DFT results

tetragonal CoNiSi₄ (101) in P4/mmm, d_slab = 6.2 Å
functional: PBE
remark: doubtful: the k-mesh, or the interpolation on it, may be too coarse
mean density of states in a window of roughly ±0.2 eV centred on EF: 0.229 states/eV per atom